{"compound": "Na2SrCdSb2", "space_group": "P-4m2", "method": "DD-PBE0", "theoretical band gap [eV]": 0.84}
{"compound": "TaWO₅", "space_group": "C2/c", "method": "HISS", "theoretical band gap [eV]": 0.00}